TaW6 [Fmmm], (010) surface, 6.7 Å film | GGA-PBEsol | electronic DOS in a window of about ±0.2 eV centered on the Fermi energy 0.857 states/eV per atom